Formula  Space group  Case  Method  Remark  Result  experiment
trigonal Ti₂Ru  P-3m1  -  DFT (PBEsol)  -  volume 14.7 Å³/atom  -
tetragonal Sc₄Hf₂TlIn  P4/mmm  -0.75% biaxial strain in the (001) plane  HSE12s  -  volume 23.2 Å³/atom  -
tetragonal Ba₂AgHg₄Sb₃  P-4m2  -  vdW-DF-cx  doubtful: it includes the strain energy of another functional's geometry  formation energy -0.47 eV/atom  -
ZnTe  P63mc  +1% biaxial strain in the (0001) plane  HSE06@PBE  -  theoretical smallest direct gap 2.027 eV  unstrained ZnTe (cubic, F-43m): band gap = 2.25 eV (300 K)